DFT results

the reaction Rh(EtCp)(chd)* → Rh(cyclo[C(CHCH3)CHCHCHCH])(chd)* + H* on Rh(211) precovered with 7.3 CO per nm², 1.78 nm² cell, chd: 1,3-cyclohexadiene by rev-vdW-DF2 (remark: this method missed its lab check on clean surfaces' barriers; it binds differently on the clean surface) => difference in gas-referenced transition-state energy between the covered and clean surfaces (covered − clean) 0.88 eV
SiO2 film on the Si(110) substrate, O atom (bonded to 1 P at 1.59 Å and 1 Si at 1.60 Å with an angle of 166°; bonded to the added P; 4.0 Å into the amorphous SiO2 from the interface) at a Si dangling bond (backed by three O) with P in place of the Si (charge 0; 4.3 Å into the amorphous SiO2 from the interface) in a stack by HSE06 ΔSCF (remark: atoms' shifts narrowly missed their lab check; one small model of the interface) => O 1s BE shift (reference: mean peak position inside the amorphous SiO2, defect absent) -0.23 eV